First-principles data

- unsupported w-GaN(10-10) film (P6_3mc, 6 cation layers), bare 2×1 slab: r²SCAN+rVV10 (remark: not checked against measurements) polar displacement ratio u$_{mid}$/u$_{bulk}$ (mid-film component along u$_{bulk}$) 101 %, in-plane cation–anion polar displacement magnitude δ$_{∥}$ at the film center 0.644 angstrom, magnitude of the relative cation–anion displacement along the surface normal in the middle of the slab 0.000 angstrom
- amorphous gallium-zinc oxide (2:1 Ga:Zn), Ga atom (bonded to 4 O at 1.80 to 1.87 Å), no defects, quench #5: r²SCAN with semicore states (remark: such values missed their lab check; a learned potential made the glass) ⁷¹Ga NMR quadrupolar coupling parameter C_Q -15.3 MHz